Calculated properties

| compound | symmetry | method | remark | formation energy [eV per atom] |
|---|---|---|---|---|
| Ti2NbVO8 | Cmm2, #35 | rev-vdW-DF2 | doubtful: it includes the strain energy of another functional's geometry | -2.92 |